Simulation summary

Compound & Symmetry & Method & Electronic DOS in a window of about ±0.2 eV centered on the Fermi energy [states/eV per atom] \\
\hline
NbOTe & Pmn2$_{1}$ & WC & 0.625 \\